Simulation summary

According to DFT-PBEsol, GaB3Sb4 (space group Amm2) has a volume per atom of 20.4 Å³/atom.